Simulation summary

ωB97X-D3(BJ) gives the transition state of the gas-phase ligand exchange TaH(CH3)3Cl + SiH4 → TaH2(CH3)3 + SiH3Cl (singlet path) an imaginary frequency magnitude of 163 1/cm, a Ta···Si separation in the additional bonding contact between the reactants of 3.20 Å, a Mayer bond order of the additional Ta–Si bond between the two reactants of 0.22 and a net charge of the first reactant fragment from Hirshfeld population analysis of 0.08 e. ωB97X-D3(BJ) predicts that the transition state for the gas-phase protolysis reaction Mo(OH)3F3 + H2O → Mo(OH)4F2 + HF (on the S = 0 spin surface) has an imaginary frequency magnitude of 118 1/cm and a net charge of the first reactant fragment from Hirshfeld population analysis of 0.03 e. ωB97X-D3(BJ) gives the transition state of the gas-phase ligand exchange Sn(N(CH3)2)4 + Al(CH3)3 → Sn(N(CH3)2)3(CH3) + Al(N(CH3)2)(CH3)2 (on the S = 0 spin surface) an imaginary frequency magnitude of 38 1/cm and a net charge of the first reactant fragment from Hirshfeld population analysis of -0.10 e. ωB97X-D3(BJ) gives the transition state of the gas-phase protolysis Hf(N(CH3)2)3Cp + CH3OH → Hf(N(CH3)2)3(CH3O) + CpH (on the S = 0 spin surface) an imaginary frequency magnitude of 1119 1/cm and a net charge of the first reactant fragment from Hirshfeld population analysis of 0.01 e. ωB97X-D3(BJ) predicts that the transition state of the gas-phase abstraction Rh(MeCp)(chd) + Cl → Rh(cyclo[CH2CHCHCHCHCH])(MeCp) + HCl (doublet path; chd: 1,3-cyclohexadiene) has an imaginary frequency magnitude of 803 1/cm, a net charge of the first reactant fragment from Hirshfeld population analysis of 0.40 e and a net spin population on the first reactant fragment of 0.86. ωB97X-D3(BJ) gives the transition state of the gas-phase ligand exchange Cu(acac)2 + Si2H6 → CuH(acac) + CH3C(O)CHC(CH3)OSiH2SiH3 (doublet path; acac: acetylacetonate) an imaginary frequency magnitude of 66 1/cm, a Cu···Si separation in the additional bonding contact between the reactants of 2.77 Å, a Mayer bond order of the additional Cu–Si bond between the two reactants of 0.25, a net charge of the first reactant fragment from Hirshfeld population analysis of 0.24 e and a net spin population on the first reactant fragment of 0.84. ωB97X-D3(BJ) predicts that the transition state of the gas-phase protolysis CrO2Cl2 + (CH3)3CNH2 → CrO2((CH3)3CNH)Cl + HCl (on the S = 0 spin surface) has an imaginary frequency magnitude of 426 1/cm and a net charge of the first reactant fragment from Hirshfeld population analysis of -0.26 e. ωB97X-D3(BJ) predicts that the transition state of the gas-phase ligand exchange Co(tmeda)Cl2 + SiH2I2 → Co(tmeda)ClI + SiH2ClI (quartet path; tmeda: tetramethylethylenediamine) has an imaginary frequency magnitude of 99 1/cm, a net charge of the first reactant fragment from Hirshfeld population analysis of 0.17 e and a net spin population on the first reactant fragment of 2.93. B3LYP-D4/C-PCM predicts that the saddle point for cleavage of the Y-O bond of the Y(OH)2(H2O)-OY(OH)2(H2O) model cluster of Y2O3 by H2O, in aqueous solution (3 further explicit waters, in pure water, hydrolysis; at this point: Y-O breaks) has an imaginary frequency magnitude of 105 1/cm. ωB97X-D3(BJ) predicts that the transition state of the gas-phase protolysis Sc(MeCp)3 + N2H4 → Sc(NH2NH)(MeCp)2 + MeCpH (singlet path; MeCpH: 1-methylcyclopentadiene) has an imaginary frequency magnitude of 1326 1/cm and a net charge of the first reactant fragment from Hirshfeld population analysis of -0.10 e. ωB97X-D3(BJ) predicts that the transition state of the gas-phase abstraction MoH2(EtCp)2 + OH → MoH2(cyclo[C(CHCH3)CHCHCHCH])(EtCp) + H2O (doublet path) has an imaginary frequency magnitude of 1487 1/cm, a Mo···O separation in the additional bonding contact between the reactants of 2.59 Å, a Mayer bond order of the additional Mo–O bond between the two reactants of 0.36, a net charge of the first reactant fragment from Hirshfeld population analysis of 0.23 e and a net spin population on the first reactant fragment of 0.86. ωB97X-D3(BJ) gives the transition state of the gas-phase abstraction Al(N(CH3)2)3 + NH2 → Al(CH3NCH2)(N(CH3)2)2 + NH3 (doublet path) an imaginary frequency magnitude of 1116 1/cm, an Al···N separation in the additional bonding contact between the reactants of 1.93 Å, a Mayer bond order of the additional Al–N bond between the two reactants of 0.83, a net charge of the first reactant fragment from Hirshfeld population analysis of 0.08 e and a net spin population on the first reactant fragment of 0.88. ωB97X-D3(BJ) predicts that the transition state of the gas-phase silylation Pt(acac)2 + SiH2Cl2 → Pt(SiHCl2)(acac) + Hacac (singlet path, step 1 of 2; Hacac: acetylacetone (enol), acac: acetylacetonate) has an imaginary frequency magnitude of 228 1/cm, a Pt···H separation in the additional bonding contact between the reactants of 1.87 Å, a Mayer bond order of the additional Pt–H bond between the two reactants of 0.23 and a net charge of the first reactant fragment from Hirshfeld population analysis of 0.12 e. ωB97X-D3(BJ) predicts that the transition state of the gas-phase ligand exchange Ir(CH2CHCHCH2)Cp + Al(CH3)3 → Ir(CH2CHCHCH2)(CH3) + Al(CH3)2Cp (singlet pathway, elementary step 1 of 2) has an imaginary frequency magnitude of 138 1/cm, an Ir···Al separation in the additional bonding contact between the reactants of 2.89 Å, a Mayer bond order of the additional Ir–Al bond between the two reactants of 0.17 and a net charge of the first reactant fragment from Hirshfeld population analysis of 0.23 e. ωB97X-D3(BJ) gives the transition state of the gas-phase reaction Hf(CH3)2Cp2 + Si(OH)3(Si(OH)3) → Hf(Si(OH)3)(CH3)Cp2 + Si(OH)3(CH3) (singlet path, step 1 of 2; second reactant: a molecular model of an oxygen vacancy, which is an Si-Si bond; surface modeled: silica) (remark: another of the model's groups binds in the highest saddle, which may lie too low) an imaginary frequency magnitude of 134 1/cm, a Hf···O separation in the additional bonding contact between the reactants of 2.20 Å, a Mayer bond order of the additional Hf–O bond between the two reactants of 0.41, a C···Si separation in the additional bonding contact between the reactants of 2.35 Å, a Mayer bond order of the additional C–Si bond between the two reactants of 0.45 and a net charge of the first reactant fragment from Hirshfeld population analysis of 0.06 e. ωB97X-D3(BJ) predicts that the transition state of the gas-phase oxidative addition Ir(hfac)(CO)2 + Si2H6 → Ir(SiH3)2(hfac)(CO)2 (singlet path; hfac: hexafluoroacetylacetonate) has an imaginary frequency magnitude of 233 1/cm and a net charge of the first reactant fragment from Hirshfeld population analysis of 0.09 e. ωB97X-D3(BJ) predicts that the transition state for the gas-phase protolysis reaction TiCl4 + CH3CH2OH → Ti(CH3CH2O)Cl3 + HCl (on the S = 0 spin surface) has an imaginary frequency magnitude of 856 1/cm and a net charge of the first reactant fragment from Hirshfeld population analysis of -0.11 e. ωB97X-D3(BJ) gives the transition state of the gas-phase insertion Pt(CH3)3Cp + SiHCl → Pt(SiHClCH3)(CH3)2Cp (singlet path) an imaginary frequency magnitude of 180 1/cm and a net charge of the first reactant fragment from Hirshfeld population analysis of 0.15 e. ωB97X-D3(BJ) gives the TS of the oxidative addition RuH2(PF3)3(g) + CH3CH2I(g) → RuH2(C2H5)I(PF3)3(g) (on the S = 0 spin surface) an imaginary frequency magnitude of 366 1/cm and a net charge of the first reactant fragment from Hirshfeld population analysis of -0.08 e. ωB97X-D3(BJ) predicts that the transition state of the gas-phase protolysis TaCp(CO)4 + HI → TaI(CO)4 + CpH (on the S = 0 spin surface) has an imaginary frequency magnitude of 40 1/cm, a Ta···H separation in the additional bonding contact between the reactants of 2.17 Å, a Mayer bond order of the additional Ta–H bond between the two reactants of 0.17 and a net charge of the first reactant fragment from Hirshfeld population analysis of 0.52 e. ωB97X-D3(BJ) predicts that the TS of the oxidative addition Rh(CH2CHCH2)(CO)(g) + H2S(g) → RhH(CH2CHCH2)(SH)(CO)(g) (on the S = 0 spin surface) has an imaginary frequency magnitude of 588 1/cm and a net charge of the first reactant fragment from Hirshfeld population analysis of 0.16 e. ωB97X-D3(BJ) gives the activated complex through which SiH3N(CH3)2 and TiCl4 exchange ligands in the gas phase to form SiH2ClN(CH3)2 and TiHCl3 (on the S = 0 spin surface) an imaginary frequency magnitude of 232 1/cm, a N···Ti separation in the additional bonding contact between the reactants of 2.28 Å, a Mayer bond order of the additional N–Ti bond between the two reactants of 0.39, a Si···Ti separation in the additional bonding contact between the reactants of 2.72 Å, a Mayer bond order of the additional Si–Ti bond between the two reactants of 0.29 and a net charge of the first reactant fragment from Hirshfeld population analysis of 0.17 e. ωB97X-D3(BJ) predicts that the transition state of the gas-phase silylation Ni(EtCp)2 + SiH4 → Ni(EtCp)(SiH3) + EtCpH (triplet path; EtCpH: 1-ethylcyclopentadiene) has an imaginary frequency magnitude of 1355 1/cm, a Ni···H separation in the additional bonding contact between the reactants of 1.80 Å, a Mayer bond order of the additional Ni–H bond between the two reactants of 0.22, a net charge of the first reactant fragment from Hirshfeld population analysis of 0.11 e and a net spin population on the first reactant fragment of 1.90. ωB97X-D3(BJ) gives the transition state of the gas-phase protolysis PtHF5 + H2 → PtH2F4 + HF (triplet path, step 2 of 2) an imaginary frequency magnitude of 218 1/cm, a net charge of the first reactant fragment from Hirshfeld population analysis of -0.24 e and a net spin population on the first reactant fragment of 1.15. ωB97X-D3(BJ) predicts that the transition state of the gas-phase protolysis Ni(CH2CHCH2)Cp + CH3CH(CH3)OH → Ni(CH3CH(CH3)O)Cp + CH3CHCH2 (on the S = 0 spin surface) (remark: spin-contaminated) has an imaginary frequency magnitude of 1459 1/cm, a net charge of the first reactant fragment from Hirshfeld population analysis of 0.04 e and an unsigned net spin population on reactant 1's atoms of 0.02. ωB97X-D3(BJ) gives the transition state for the gas-phase protolysis reaction AlH(CH3)I + HI → AlHI2 + CH4 (on the S = 0 spin surface) an imaginary frequency magnitude of 756 1/cm, an Al···H separation in the additional bonding contact between the reactants of 1.92 Å, a Mayer bond order of the additional Al–H bond between the two reactants of 0.14 and a net charge of the first reactant fragment from Hirshfeld population analysis of -0.10 e. B3LYP-D4/C-PCM predicts that the TS for cleavage of the Sc-O bond of the Sc2O3 cluster model Sc(OH)F(H2O)-OSc(OH)2(H2O) by acid hydrolysis with aqueous H3O⁺ (3 further explicit waters, etchant at 1 mol/L, hydrolysis; at this point: Sc-O breaks) has an imaginary frequency magnitude of 84 1/cm. ωB97X-D3(BJ) gives the activated complex through which VCl4 and SiH2I2 exchange ligands in the gas phase to form VCl3I and SiH2ClI (reaction path with 2S+1 = 2) an imaginary frequency magnitude of 119 1/cm, a net charge of the first reactant fragment from Hirshfeld population analysis of -0.12 e and a net spin population on the first reactant fragment of 1.02. ωB97X-D3(BJ) gives the transition state for the gas-phase protolysis reaction Nb(CH3)3Cl2 + HCOOH → Nb(HCOO)(CH3)2Cl2 + CH4 (on the S = 0 spin surface) an imaginary frequency magnitude of 879 1/cm and a net charge of the first reactant fragment from Hirshfeld population analysis of -0.02 e. ωB97X-D3(BJ) predicts that the TS of the oxidative addition RhH(PF3)3(g) + Si2H6(g) → RhH(SiH3)2(PF3)3(g) (on the S = 0 spin surface) has an imaginary frequency magnitude of 112 1/cm and a net charge of the first reactant fragment from Hirshfeld population analysis of 0.06 e. ωB97X-D3(BJ) predicts that the transition state of the gas-phase protolysis W(CH3)5Cl + HCl → W(CH3)4Cl2 + CH4 (singlet path) has an imaginary frequency magnitude of 419 1/cm and a net charge of the first reactant fragment from Hirshfeld population analysis of -0.04 e. ωB97X-D3(BJ) gives the transition state of the gas-phase reaction CoCp(CO)2 + Si(OCH3)(OSiH3)3 → Co(CH3O)(CO)2 + Si(OSiH3)3(cyclo[CHCHCHCHCH]) (singlet path, step 1 of 2; second reactant: a molecular model of a methoxy group; surface modeled: silica) an imaginary frequency magnitude of 135 1/cm and a net charge of the first reactant fragment from Hirshfeld population analysis of 0.30 e.